{"compound": "fcc Pr", "method": "r2SCAN meta-GGA", "interband ε2 (3 eV)": 12, "interband ε2 (5 eV)": 2.4}